Relaxed structures from a DFT study of Ba on Al's site in InAl3P4 (P-43m)

They can include metastable forms and reference structures, such as a clean host or a free molecule. Learned potentials proposed many of the starting structures, and made any amorphous part.

A periodic cell (Al35BaIn12P48, charge +1, atomic moments summing to 1 μB), relaxed in r2SCAN:
96
Lattice="5.5794 11.1589 5.5794 5.5794 5.5794 -11.1589 -5.5794 11.1589 -5.5794" pbc="T T T"
P 4.068 12.647 -12.623
P 1.471 15.294 -12.643
Al 2.776 13.982 -11.149
In 0.081 16.659 -11.074
Al 2.869 19.549 -11.133
P 3.651 10.162 -10.18
P 1.358 12.712 -9.73
P -1.504 15.273 -9.669
P 4.131 15.29 -9.707
P 1.483 18.216 -9.7
P 7.039 18.185 -9.687
P 4.154 20.882 -9.672
Al -2.778 11.162 -8.367
Al 2.641 11.31 -8.364
Al 5.579 13.954 -8.374
Al 2.8 16.734 -8.364
Al 0.002 19.524 -8.367
Al 5.56 19.511 -8.387
Al 2.785 22.317 -8.363
Al 5.573 25.112 -8.37
Al -0.037 13.991 -8.332
Ba 5.051 8.54 -8.151
P 6.959 20.891 -7.091
P 1.48 9.685 -7.046
P -1.443 12.616 -7.046
P 4.13 12.603 -7.045
P 1.464 15.289 -7.035
P 7.034 15.276 -7.033
P 4.122 18.195 -7.034
P 1.452 20.864 -7.036
P 4.1 23.799 -7.041
P 7.301 9.899 -6.878
P 3.625 6.536 -6.565
Al 8.248 19.486 -5.716
Al -2.789 8.376 -5.586
In -5.526 11.187 -5.558
In 0.008 11.169 -5.58
Al -2.756 13.921 -5.555
Al 2.789 13.945 -5.583
Al 8.384 13.956 -5.583
In 5.575 16.728 -5.586
In 0.02 16.751 -5.575
Al 2.792 19.529 -5.584
In 5.541 22.337 -5.59
In 5.646 11.212 -5.545
Al 2.638 8.364 -5.422
P 4.144 9.695 -4.156
P -1.437 9.696 -4.14
P -4.037 12.598 -4.141
P 1.467 12.612 -4.124
P 7.048 12.665 -4.078
P -1.426 15.293 -4.129
P 4.114 15.282 -4.13
P 9.713 15.295 -4.13
P 1.474 18.206 -4.124
P 7.05 18.191 -4.113
P 4.127 20.864 -4.128
P 1.352 7.005 -4.015
Al 2.776 5.578 -2.752
Al 2.781 11.133 -2.803
Al -2.758 11.172 -2.827
Al 5.508 13.912 -2.782
Al 0.01 13.953 -2.787
Al 8.23 16.577 -2.813
Al 2.783 16.735 -2.792
Al -2.678 16.798 -2.777
Al 5.573 19.525 -2.796
Al 0.049 19.567 -2.796
Al -0.048 8.404 -2.746
P 4.127 7.038 -1.455
P -1.44 12.614 -1.46
P 4.081 12.584 -1.453
P 4.117 18.202 -1.467
P -1.387 18.27 -1.456
P 1.476 20.883 -1.455
P 1.465 4.09 -1.44
P 1.457 9.696 -1.448
P 6.919 15.208 -1.413
P 1.458 15.286 -1.45
In 0.088 5.674 -0.078
Al 2.805 8.377 0.003
In 0.012 11.168 -0.002
In 5.576 11.163 -0.004
Al 2.77 13.938 0.004
Al 8.34 13.934 0.011
In 5.53 16.744 0.017
In 0 16.75 -0.004
P 1.486 7.048 1.48
P 4.138 9.704 1.454
P 7.026 12.606 1.47
P 4.101 15.271 1.466
P 1.454 18.213 1.452
Al 2.795 11.139 2.787
Al 5.567 13.947 2.792
Al 2.768 16.741 2.77
P 4.125 12.599 4.123

A periodic cell (Al35BaIn12P48, atomic moments summing to 0.5 μB), relaxed in r2SCAN:
96
Lattice="5.5794 11.1589 5.5794 5.5794 5.5794 -11.1589 -5.5794 11.1589 -5.5794" pbc="T T T"
Al -0.001 13.965 -13.95
P 4.085 12.664 -12.646
P 1.477 15.303 -12.643
Al 2.781 13.975 -11.162
Al 2.815 19.567 -11.179
In 0.079 16.643 -11.049
P 3.672 10.214 -10.215
P 1.357 12.728 -9.725
P 4.13 15.293 -9.71
P 1.488 18.219 -9.699
P 7.035 18.192 -9.694
P 4.12 20.882 -9.709
P -1.492 15.259 -9.647
Al 0.019 8.378 -8.373
Ba 4.875 8.374 -8.356
Al -2.775 11.157 -8.37
Al 2.674 11.312 -8.401
Al 5.581 13.956 -8.378
Al 2.797 16.738 -8.364
Al 0.003 19.526 -8.371
Al 5.532 19.52 -8.417
Al 2.78 22.326 -8.375
Al -0.045 13.983 -8.327
P 1.514 9.694 -7.051
P 6.929 20.895 -7.127
P 7.158 9.776 -7.002
P -1.432 12.599 -7.046
P 4.13 12.616 -7.047
P 1.459 15.293 -7.033
P 7.038 15.285 -7.035
P 4.126 18.196 -7.034
P 9.701 18.199 -7.028
P 1.455 20.867 -7.037
P 4.099 23.803 -7.049
P 3.659 6.526 -6.531
Al 8.25 19.556 -5.727
Al -2.783 8.381 -5.593
In -5.518 11.181 -5.574
In 0.031 11.166 -5.591
In 5.643 11.164 -5.598
Al -2.744 13.917 -5.571
Al 2.797 13.955 -5.589
Al 8.379 13.959 -5.578
In 5.598 16.749 -5.577
In 0.013 16.754 -5.576
Al 2.798 19.535 -5.584
In 5.555 22.35 -5.592
Al 2.676 8.344 -5.433
P -1.427 9.707 -4.161
P -4.005 12.579 -4.168
P 4.142 9.703 -4.145
P 1.476 12.621 -4.127
P 7.03 12.642 -4.11
P -1.431 15.296 -4.13
P 4.123 15.293 -4.135
P 9.711 15.307 -4.126
P 1.471 18.208 -4.126
P 7.085 18.21 -4.11
P 4.14 20.866 -4.131
P 1.355 7.019 -4.018
Al -0.006 2.796 -2.782
Al 2.779 5.579 -2.765
Al -0.051 8.414 -2.768
Al 2.781 11.135 -2.802
Al -2.747 11.166 -2.836
Al 5.508 13.9 -2.796
Al 0.01 13.955 -2.795
Al 8.245 16.587 -2.764
Al 2.792 16.743 -2.794
Al -2.733 16.755 -2.76
Al 0.024 19.55 -2.801
P 4.124 7.045 -1.455
P 1.451 9.701 -1.453
P -1.443 12.622 -1.466
P 4.079 12.586 -1.453
P 1.46 15.292 -1.455
P -1.42 18.247 -1.462
P 4.13 18.208 -1.472
P 1.467 20.867 -1.473
P 1.474 4.099 -1.441
P 6.913 15.191 -1.425
In 0.091 5.697 -0.098
Al 2.8 8.383 0.003
In 0.006 11.173 -0.009
In 5.583 11.17 -0.004
Al 2.774 13.947 0.004
Al 8.35 13.945 0.016
In 5.55 16.747 0.013
In -0.003 16.754 -0.007
P 1.455 18.219 1.444
P 1.491 7.052 1.476
P 4.134 9.715 1.451
P 7.032 12.611 1.472
P 4.107 15.278 1.464
Al 2.796 11.156 2.791
Al 2.772 16.752 2.772

A periodic cell (Al35BaIn12P48, charge +2, atomic moments summing to 0.5 μB), relaxed in r2SCAN with forces of up to 0.13 eV/Å left:
96
Lattice="5.5794 11.1589 5.5794 5.5794 5.5794 -11.1589 -5.5794 11.1589 -5.5794" pbc="T T T"
Al -0.029 13.995 -13.961
P 4.066 12.661 -12.663
P 1.431 15.302 -12.626
P 2.229 21.304 -11.801
Al 2.749 13.971 -11.178
In -0.107 16.75 -11.242
In 5.583 5.636 -11.149
Al 2.856 19.163 -11.078
P 3.642 10.081 -10.151
P 3.695 21.207 -10.143
P 1.38 12.676 -9.746
P 4.127 15.214 -9.691
P -1.495 15.295 -9.728
P 1.39 18.07 -9.659
P 7.033 23.832 -9.702
P 7.056 12.512 -9.613
Al 2.741 5.618 -8.356
Al -2.795 11.209 -8.386
Al 2.616 11.237 -8.353
Al -0.043 13.998 -8.393
Al 2.759 16.63 -8.366
Al -0.01 19.504 -8.352
Al 2.651 22.455 -8.354
Ba 5.817 9.167 -8.251
Al 5.587 13.902 -8.347
Al 5.71 19.271 -8.266
P 6.877 20.934 -7.167
P 4.016 7.058 -7.051
P -1.432 12.642 -7.08
P 7.01 15.294 -7.052
P 4.041 18.184 -7.083
P 9.667 18.204 -7.063
P 1.434 20.884 -7.061
P 4.074 23.825 -7.066
P 1.423 9.693 -7.033
P 4.149 12.524 -7.036
P 1.451 15.217 -7.005
Al 8.184 19.493 -5.75
In -0.029 5.64 -5.571
Al 2.745 8.32 -5.579
In -0.027 11.175 -5.595
Al -2.762 13.892 -5.589
Al 2.786 13.883 -5.56
Al 8.378 14.056 -5.562
In 0.004 16.706 -5.564
In 5.549 16.737 -5.59
Al 2.766 19.566 -5.597
In 5.486 22.365 -5.593
In 5.581 11.282 -5.337
P -1.426 9.665 -4.158
P -4.01 12.547 -4.178
P 4.06 15.314 -4.155
P 1.449 18.216 -4.158
P 6.988 18.219 -4.155
P 1.438 7.029 -4.084
P 4.114 9.659 -4.124
P 1.452 12.571 -4.102
P -1.466 15.261 -4.082
P 9.694 15.359 -4.111
P 4.092 20.885 -4.141
P 6.99 12.838 -4.041
Al -2.784 11.086 -2.861
Al 0.086 19.653 -2.854
Al 2.775 5.559 -2.791
Al 0.004 8.37 -2.81
Al 2.778 11.111 -2.77
Al 0.012 13.925 -2.777
Al 2.761 16.767 -2.811
Al 5.542 19.55 -2.813
Al 5.488 14.069 -2.733
Al -2.509 16.87 -2.69
P -1.415 12.497 -1.496
P 4.08 12.628 -1.478
P 1.444 15.292 -1.464
P 4.094 18.213 -1.484
P -1.332 18.426 -1.453
P 1.473 20.942 -1.468
P 1.453 4.09 -1.447
P 4.125 6.989 -1.449
P 1.478 9.622 -1.431
P 6.977 15.341 -1.439
In 0.035 5.671 -0.132
In 0.077 16.868 -0.083
Al 2.81 8.294 0.031
In 0.007 11.05 -0.008
In 5.556 11.195 -0.028
Al 2.791 13.975 -0.015
Al 8.31 13.987 -0.014
Al 2.782 19.563 -0.042
P 4.12 9.713 1.41
P 1.47 12.564 1.39
P 7.006 12.635 1.44
P 4.109 15.301 1.442
Al 2.771 16.758 2.727
Al 2.803 11.128 2.776
Al 5.553 13.96 2.775

A periodic cell (Al35BaIn12P48, charge -1), relaxed in r2SCAN:
96
Lattice="5.5794 11.1589 5.5794 5.5794 5.5794 -11.1589 -5.5794 11.1589 -5.5794" pbc="T T T"
P 4.082 12.643 -12.643
P 1.451 15.299 -12.629
P 1.824 21.18 -12.312
Al 2.772 13.956 -11.171
In 5.568 22.319 -11.161
In -0.03 16.692 -11.125
Al 2.874 19.544 -11.1
P 3.776 9.981 -10.002
P 1.399 12.685 -9.728
P -1.491 15.256 -9.672
P 4.127 15.269 -9.714
P 1.459 18.187 -9.724
P 7.041 18.164 -9.695
P 4.175 20.857 -9.649
Al -2.758 11.149 -8.389
Al 2.691 11.216 -8.409
Al 5.577 13.925 -8.378
Al -0.007 13.974 -8.392
Al 2.784 16.72 -8.385
Al -0.002 19.51 -8.384
Al 5.582 19.5 -8.373
Al 2.789 22.31 -8.366
Al 8.357 22.302 -8.378
Al 5.578 25.107 -8.372
Ba 5.562 8.409 -8.316
P -1.391 12.605 -7.107
P 4.11 12.591 -7.054
P 4.118 18.167 -7.055
P 6.985 20.847 -7.093
P 1.458 9.685 -7.041
P 1.461 15.272 -7.044
P 7.029 15.258 -7.037
P 9.691 18.174 -7.032
P 1.452 20.846 -7.044
P 4.114 23.778 -7.038
P 3.759 6.729 -6.767
In -0.006 5.574 -5.559
In -0.007 11.145 -5.6
Al -2.707 13.904 -5.646
Al 2.784 13.924 -5.592
Al 8.38 13.944 -5.576
In 0.011 16.724 -5.586
In 5.566 16.714 -5.583
Al 2.804 19.511 -5.599
Al 8.287 19.527 -5.645
In 5.591 22.318 -5.597
Al 2.687 8.315 -5.508
In 5.592 11.211 -5.532
P -3.821 12.354 -4.376
P 4.121 9.676 -4.153
P -1.392 9.638 -4.15
P 1.453 12.591 -4.131
P 7.036 12.657 -4.072
P -1.448 15.273 -4.132
P 4.109 15.254 -4.133
P 9.7 15.287 -4.122
P 1.482 18.174 -4.146
P 7.027 18.165 -4.131
P 4.141 20.845 -4.149
P 1.394 7.004 -4.034
Al 2.771 5.552 -2.769
Al -0.019 8.348 -2.763
Al -2.707 11.079 -2.828
Al 2.772 11.112 -2.805
Al 0 13.932 -2.795
Al 5.52 13.909 -2.765
Al 8.256 16.63 -2.767
Al 2.789 16.712 -2.793
Al -2.68 16.81 -2.77
Al 0.069 19.547 -2.825
Al 5.585 19.51 -2.799
P 4.124 7.02 -1.462
P -1.457 12.601 -1.463
P 4.073 12.569 -1.458
P 1.448 15.269 -1.451
P 4.126 18.171 -1.47
P -1.368 18.28 -1.469
P 1.504 20.84 -1.499
P 1.446 4.095 -1.432
P 1.45 9.678 -1.448
P 6.937 15.199 -1.427
In -0.021 5.622 -0.049
Al 2.792 8.349 0.002
In 0.003 11.151 -0.006
In 5.575 11.15 -0.011
Al 2.776 13.927 0.007
Al 8.351 13.932 0.007
Al 2.803 19.507 -0.011
In 0.022 22.266 -0.046
P 4.136 9.685 1.445
P 1.465 7.012 1.459
P 7.029 12.593 1.462
P 4.114 15.26 1.46
P 1.457 18.194 1.451
Al 2.798 11.126 2.79
Al 5.572 13.928 2.8

A periodic cell (Al35BaIn12P48, charge -1), relaxed in r2SCAN:
96
Lattice="5.5794 11.1589 5.5794 5.5794 5.5794 -11.1589 -5.5794 11.1589 -5.5794" pbc="T T T"
Al 0.012 13.95 -13.95
P 1.459 15.304 -12.625
P 4.111 18.191 -12.625
P 1.927 21.306 -12.179
In 0.022 11.156 -11.173
In 5.545 11.163 -11.17
Al 2.793 13.956 -11.178
In 5.578 22.325 -11.153
In -0.045 16.717 -11.148
Al 2.906 19.56 -11.06
P 3.899 9.847 -9.863
P 1.448 12.658 -9.738
P -1.462 15.257 -9.679
P 4.138 15.271 -9.714
P 1.464 18.19 -9.727
P 4.221 20.859 -9.612
Al -2.74 11.153 -8.388
Al 2.728 11.181 -8.405
Al 5.588 13.926 -8.375
Al 0.041 13.967 -8.414
Al 2.797 16.726 -8.388
Al 0.008 19.514 -8.382
Al 2.803 22.313 -8.362
Ba 5.89 8.386 -8.268
Al 5.627 19.501 -8.34
P -1.355 12.612 -7.128
P 4.113 12.596 -7.053
P 4.135 18.169 -7.055
P 7.035 20.851 -7.057
P 1.458 9.687 -7.037
P 1.475 15.277 -7.045
P 7.04 15.258 -7.036
P 9.697 18.176 -7.035
P 1.462 20.848 -7.042
P 4.13 23.779 -7.034
P 3.837 6.83 -6.863
Al -2.685 13.896 -5.672
In 0.003 5.582 -5.554
Al -2.761 8.348 -5.587
In -0.003 11.144 -5.597
Al 2.791 13.927 -5.587
Al 8.388 13.94 -5.572
In 0.01 16.715 -5.585
In 5.574 16.711 -5.58
Al 2.815 19.509 -5.602
Al 8.327 19.523 -5.604
Al 2.788 25.092 -5.569
Al 2.712 8.321 -5.528
In 5.574 11.236 -5.506
P -3.745 12.258 -4.473
P 1.493 18.163 -4.156
P -1.356 9.61 -4.138
P 4.123 9.678 -4.144
P 1.457 12.594 -4.128
P 7.044 12.67 -4.052
P -1.46 15.268 -4.124
P 4.12 15.253 -4.125
P 9.705 15.284 -4.116
P 7.026 18.162 -4.13
P 4.149 20.843 -4.15
P 1.436 6.994 -4.046
Al 2.792 5.542 -2.766
Al 0.024 8.324 -2.755
Al -2.682 11.053 -2.837
Al 2.783 11.122 -2.798
Al 0.003 13.935 -2.793
Al 2.795 16.709 -2.792
Al 8.281 16.655 -2.766
Al -2.66 16.838 -2.758
Al 5.592 19.509 -2.795
Al 0.098 19.55 -2.835
Al 5.546 13.933 -2.748
P -1.47 7.046 -1.471
P 4.134 7.021 -1.46
P 4.091 12.583 -1.456
P 4.132 18.168 -1.469
P -1.337 18.301 -1.468
P 1.524 20.836 -1.506
P 1.453 4.097 -1.43
P 1.464 9.685 -1.439
P 6.97 15.224 -1.415
P 1.451 15.27 -1.447
In 0.006 22.243 -0.067
Al 2.802 8.348 0.006
In 0.003 11.159 -0.007
In 5.585 11.154 -0.011
Al 2.785 13.931 0.009
P 4.151 9.683 1.445
P 1.47 7.009 1.46
P 1.473 12.584 1.464
P 7.043 12.594 1.462
P 4.127 15.261 1.46
P 1.473 18.196 1.458
Al 2.81 11.124 2.788
Al 5.585 13.926 2.8
Al 2.796 16.724 2.785

A periodic cell (Al17BaIn6P24, charge +1, atomic moments summing to 1 μB), relaxed in r2SCAN with forces of up to 0.12 eV/Å left:
48
Lattice="-5.5794 -5.5794 5.5794 -5.5794 5.5794 5.5794 -5.5794 0 -11.1589" pbc="T T T"
P -9.746 -1.536 -6.984
P -7.141 1.363 -7.044
Al -8.27 -2.875 -5.678
In -5.648 -0.033 -5.632
Al -8.423 2.691 -5.631
P -9.374 -4.548 -4.47
P -4.142 1.37 -4.152
P -7.079 -1.504 -4.124
P -9.738 1.381 -4.131
Ba -10.837 -2.419 -3.096
Al -5.624 -2.801 -2.764
Al -2.825 -0.059 -2.796
Al -8.237 0.099 -2.8
Al -5.541 2.745 -2.847
Al -11.154 2.758 -2.841
P -12.57 1.37 -1.561
P -7.086 -4.168 -1.48
P -4.169 -1.48 -1.453
P -9.741 4.071 -1.472
P -6.975 1.512 -1.433
P -9.254 -1.067 -1.006
In -5.617 -0.048 0.007
Al -8.412 2.775 -0.01
Al -8.279 -2.883 0.115
In -11.247 0.015 0.088
P -12.61 -1.603 1.41
P -7.075 4.104 1.428
P -7.034 -1.455 1.534
P -4.169 1.39 1.454
P -9.748 1.48 1.479
Al -5.619 2.767 2.716
Al -13.89 -0.161 2.79
Al -2.851 -0.065 2.817
Al -8.42 0.004 2.783
Al -5.641 -2.813 2.85
P -7.093 -4.178 4.133
P -9.772 -1.454 4.06
P -7.107 1.508 4.065
P -4.177 4.048 4.076
In -5.632 0.069 5.449
Al -8.526 -2.875 5.493
In -5.674 5.454 5.53
In -11.205 -0.033 5.56
Al -8.434 2.772 5.59
P -7.502 -1.136 6.661
P -9.834 1.489 7.022
P -7.093 4.066 7.05
Al -8.547 0.05 8.373

A periodic cell (Al35BaIn12P48, charge +1, atomic moments summing to 1 μB), relaxed in r2SCAN:
96
Lattice="5.5794 11.1589 5.5794 5.5794 5.5794 -11.1589 -5.5794 11.1589 -5.5794" pbc="T T T"
Al 0.009 13.95 -13.948
P 1.448 15.292 -12.607
P 1.908 21.277 -12.158
Al 2.79 13.967 -11.168
In -0.044 16.773 -11.195
Al 2.906 19.469 -11.034
P 3.699 10.07 -10.061
P 7.04 12.589 -9.682
P 1.42 12.675 -9.737
P -1.468 15.302 -9.716
P 4.133 15.272 -9.703
P 1.452 18.171 -9.697
P 4.188 20.885 -9.649
Ba 5.899 8.739 -8.665
Al 5.584 13.947 -8.363
Al 0.01 14.009 -8.418
Al 2.793 16.719 -8.367
Al 0.009 19.519 -8.363
Al 5.595 19.495 -8.369
Al 2.764 5.567 -8.333
Al 2.661 11.241 -8.338
Al 2.796 22.315 -8.343
P -1.372 12.61 -7.132
P 4.125 18.18 -7.051
P 6.998 20.878 -7.09
P 4.032 7.015 -7.027
P 1.45 9.688 -7.027
P 4.114 12.612 -7.043
P 1.46 15.277 -7.031
P 7.038 15.272 -7.032
P 9.699 18.187 -7.036
P 1.455 20.856 -7.032
P 4.121 23.791 -7.036
Al -2.668 13.912 -5.68
Al 8.257 19.486 -5.658
Al 2.782 2.794 -5.577
In 0.002 5.582 -5.575
Al 2.771 8.319 -5.577
Al -2.761 8.356 -5.594
In 0.008 11.166 -5.591
Al 2.782 13.943 -5.569
Al 8.379 13.97 -5.564
In 0.003 16.731 -5.582
In 5.571 16.727 -5.582
Al 2.802 19.516 -5.596
In 5.575 22.325 -5.594
In 5.514 11.235 -5.472
P -3.74 12.24 -4.451
P -1.369 9.641 -4.155
P 1.464 7.002 -4.098
P 4.11 9.67 -4.119
P 1.459 12.603 -4.115
P 7.058 12.655 -4.074
P -1.465 15.265 -4.112
P 4.123 15.269 -4.128
P 9.702 15.291 -4.103
P 1.481 18.172 -4.143
P 7.025 18.175 -4.123
P 4.136 20.851 -4.148
Al 2.792 5.559 -2.778
Al 0.051 8.355 -2.809
Al -2.681 11.032 -2.777
Al 2.785 11.136 -2.781
Al 0.012 13.937 -2.779
Al 5.558 13.955 -2.762
Al 2.798 16.72 -2.792
Al -2.628 16.861 -2.778
Al 5.581 19.525 -2.8
Al 0.07 19.55 -2.835
Al 2.817 22.32 -2.825
P 4.123 7.025 -1.455
P -1.485 7.099 -1.526
P -1.455 12.6 -1.458
P 4.108 12.602 -1.461
P 1.459 15.276 -1.451
P 4.132 18.181 -1.473
P 1.511 20.846 -1.502
P 1.449 4.097 -1.427
P 1.464 9.685 -1.44
P 7.009 15.264 -1.445
P -1.357 18.292 -1.431
In -0.006 5.69 -0.111
In -0.023 22.236 -0.062
Al 2.805 8.357 0.007
In 0.013 11.146 0.007
In 5.58 11.163 -0.008
Al 2.793 13.938 0.003
In 0.033 16.748 0.008
P 4.14 9.693 1.451
P 1.472 12.598 1.458
P 7.037 12.613 1.456
P 4.13 15.274 1.453
P 1.474 18.213 1.454
Al 2.798 11.135 2.787
Al 5.577 13.937 2.786
Al 2.793 16.733 2.762

A periodic cell (Al17BaIn6P24, charge +1, atomic moments summing to 1 μB), relaxed in r2SCAN:
48
Lattice="-5.5794 -5.5794 5.5794 -5.5794 5.5794 5.5794 -5.5794 0 -11.1589" pbc="T T T"
P -9.714 -1.562 -6.995
P -7.187 1.27 -6.943
Al -8.326 -2.896 -5.57
In -5.589 -0.059 -5.603
Al -8.42 2.681 -5.583
In -11.142 5.528 -5.556
P -9.566 -4.29 -4.197
P -7.029 -1.506 -4.112
P -9.74 1.385 -4.078
P -12.616 4.082 -4.111
Ba -11.181 -2.236 -2.777
Al -2.79 -0.048 -2.791
Al -8.194 0.091 -2.811
Al -11.164 2.761 -2.787
Al -5.589 -2.783 -2.74
P -7.038 -4.17 -1.476
P -12.584 1.38 -1.496
P -9.7 4.075 -1.471
P -4.124 -1.467 -1.441
P -6.943 1.516 -1.43
P -9.166 -1.038 -0.964
In -5.564 -0.024 0.012
Al -8.364 2.793 -0.008
Al -8.224 -2.898 0.12
In -11.193 0.067 0.142
P -9.69 -4.19 1.437
P -12.61 -1.555 1.413
P -7.03 4.115 1.439
P -6.993 -1.439 1.528
P -4.123 1.406 1.478
P -9.691 1.513 1.507
Al -11.119 -2.814 2.72
Al -5.571 2.796 2.74
Al -13.917 -0.09 2.766
Al -2.828 -0.097 2.815
Al -8.37 0.016 2.789
Al -5.627 -2.815 2.857
P -9.745 -1.445 4.048
P -7.05 -4.192 4.143
P -7.049 1.511 4.074
P -4.125 4.074 4.107
In -5.541 0.066 5.436
Al -8.516 -2.901 5.461
In -11.172 -0.025 5.56
Al -8.372 2.793 5.589
P -7.577 -1.032 6.533
P -9.802 1.52 7.006
Al -8.549 0.097 8.383

A periodic cell (Al35BaIn12P48, charge +1, atomic moments summing to 1 μB), relaxed in r2SCAN with forces of up to 0.12 eV/Å left:
96
Lattice="5.5794 11.1589 5.5794 5.5794 5.5794 -11.1589 -5.5794 11.1589 -5.5794" pbc="T T T"
Al 0 13.953 -13.95
P 1.447 15.299 -12.625
P 1.982 21.304 -12.126
Al 2.771 13.982 -11.17
In -0.031 16.732 -11.171
Al 2.927 19.448 -11.036
P 3.599 10.142 -10.196
P 7.033 12.577 -9.674
P 1.372 12.705 -9.742
P -1.484 15.292 -9.699
P 4.13 15.271 -9.708
P 1.452 18.17 -9.703
P 4.184 20.892 -9.645
Al -2.774 11.163 -8.384
Al 2.612 11.275 -8.361
Al 5.579 13.946 -8.369
Al -0.034 14.002 -8.37
Al 2.787 16.713 -8.371
Al 0.007 19.511 -8.363
Al 5.582 19.479 -8.371
Ba 5.553 8.906 -8.343
Al 2.793 22.323 -8.338
P -1.422 12.615 -7.08
P 4.128 12.578 -7.059
P 6.974 20.888 -7.097
P 1.455 9.686 -7.04
P 1.463 15.271 -7.028
P 7.03 15.267 -7.033
P 4.112 18.173 -7.047
P 1.454 20.855 -7.039
P 4.108 23.802 -7.034
P 3.931 6.897 -6.94
Al 8.229 19.443 -5.705
In -0.014 5.587 -5.567
Al -2.771 8.37 -5.598
In -5.548 11.151 -5.572
In -0.001 11.164 -5.593
Al -2.743 13.892 -5.599
Al 2.784 13.924 -5.578
Al 8.39 13.979 -5.568
In 0.015 16.736 -5.576
In 5.565 16.72 -5.584
Al 2.798 19.521 -5.592
In 5.546 22.331 -5.594
Al 2.732 8.306 -5.547
In 5.546 11.26 -5.434
P -3.964 12.502 -4.204
P 1.418 7.017 -4.071
P -1.416 9.677 -4.146
P 4.115 9.664 -4.13
P 1.462 12.594 -4.12
P 7.066 12.682 -4.056
P -1.445 15.27 -4.123
P 4.111 15.265 -4.135
P 9.712 15.297 -4.116
P 1.479 18.188 -4.134
P 7.02 18.17 -4.121
P 4.126 20.857 -4.139
Al 2.78 5.568 -2.78
Al 0.004 8.383 -2.794
Al -2.745 11.111 -2.814
Al 2.781 11.128 -2.784
Al 0.016 13.941 -2.785
Al 5.532 13.949 -2.755
Al 2.79 16.723 -2.794
Al 8.308 16.671 -2.77
Al -2.605 16.853 -2.796
Al 5.571 19.522 -2.803
Al 0.072 19.572 -2.818
P 4.124 7.02 -1.454
P -1.504 7.094 -1.507
P -1.442 12.599 -1.465
P 4.092 12.592 -1.454
P 1.459 15.275 -1.45
P 4.124 18.184 -1.473
P 1.489 20.876 -1.469
P 1.462 4.085 -1.446
P 1.461 9.681 -1.437
P 6.974 15.247 -1.432
P -1.353 18.294 -1.432
In 0.039 5.68 -0.141
Al 2.799 8.344 0.007
In 0.011 11.149 0.003
In 5.575 11.158 -0.008
Al 2.783 13.938 0.009
Al 8.343 13.949 0.013
In 0.034 16.751 0.006
P 4.13 9.688 1.446
P 1.469 12.589 1.463
P 7.023 12.604 1.461
P 4.117 15.273 1.459
P 1.47 18.219 1.45
Al 2.798 11.126 2.79
Al 5.567 13.935 2.788
Al 2.782 16.74 2.758
P 4.124 12.588 4.121

A periodic cell (Al35BaIn12P48, atomic moments summing to 0.5 μB), relaxed in r2SCAN:
96
Lattice="5.5794 11.1589 5.5794 5.5794 5.5794 -11.1589 -5.5794 11.1589 -5.5794" pbc="T T T"
Al 0 13.967 -13.95
P 1.451 15.311 -12.625
P 1.96 21.281 -12.152
Al 2.77 13.983 -11.171
In -0.037 16.751 -11.18
In 5.587 22.325 -11.147
Al 2.914 19.484 -11.043
P 3.639 10.09 -10.145
P 7.036 12.575 -9.687
P 1.376 12.714 -9.733
P -1.488 15.309 -9.703
P 4.13 15.274 -9.705
P 1.453 18.176 -9.704
P 4.185 20.871 -9.635
Al -2.767 11.172 -8.385
Al 2.633 11.256 -8.392
Al 5.579 13.935 -8.371
Al -0.035 14.013 -8.384
Al 2.786 16.719 -8.37
Al 0.005 19.518 -8.37
Al 5.583 19.499 -8.369
Ba 5.578 8.987 -8.332
Al 2.801 22.319 -8.344
P -1.421 12.633 -7.085
P 4.122 12.577 -7.054
P 6.978 20.867 -7.101
P 3.941 6.924 -6.951
P 1.45 9.698 -7.041
P 1.461 15.273 -7.031
P 7.029 15.267 -7.036
P 4.116 18.179 -7.048
P 1.451 20.86 -7.036
P 4.115 23.801 -7.034
Al 8.245 19.477 -5.692
In -0.011 5.598 -5.563
Al 2.732 8.315 -5.554
Al -2.78 8.376 -5.594
In -5.548 11.168 -5.57
In -0.008 11.173 -5.6
Al -2.747 13.901 -5.598
Al 2.785 13.925 -5.579
Al 8.39 13.978 -5.567
In 0.015 16.739 -5.577
In 5.562 16.72 -5.583
Al 2.802 19.526 -5.593
In 5.575 22.329 -5.601
In 5.582 11.259 -5.448
P -1.422 9.692 -4.151
P -3.972 12.52 -4.207
P 1.417 7.032 -4.067
P 4.121 9.677 -4.141
P 1.458 12.598 -4.119
P -1.445 15.28 -4.123
P 4.111 15.264 -4.128
P 9.707 15.308 -4.117
P 1.48 18.195 -4.134
P 7.018 18.174 -4.131
P 4.133 20.866 -4.143
P 7.065 12.692 -4.046
Al 2.769 5.572 -2.777
Al -0.009 8.393 -2.798
Al -2.752 11.13 -2.822
Al 2.784 11.128 -2.79
Al 0.007 13.944 -2.783
Al 2.789 16.729 -2.791
Al 8.311 16.693 -2.765
Al -2.625 16.842 -2.771
Al 5.576 19.526 -2.805
Al 0.077 19.579 -2.809
Al 5.541 13.957 -2.747
P 4.124 7.024 -1.458
P -1.507 7.104 -1.516
P -1.446 12.603 -1.456
P 4.092 12.597 -1.456
P 4.121 18.194 -1.47
P 1.493 20.891 -1.469
P 1.45 4.1 -1.436
P 1.459 9.684 -1.443
P 1.454 15.282 -1.449
P 6.976 15.263 -1.428
P -1.355 18.302 -1.443
In -0.01 5.671 -0.122
Al 2.797 8.348 0.005
In 0.012 11.151 0.002
In 5.574 11.163 -0.005
Al 2.781 13.942 0.009
Al 8.35 13.958 0.008
P 4.134 9.688 1.449
P 1.466 12.596 1.465
P 7.027 12.614 1.458
P 4.118 15.28 1.456
P 1.46 18.218 1.451
Al 2.798 11.132 2.787
Al 5.567 13.943 2.792
Al 2.772 16.736 2.766
P 4.12 12.595 4.118
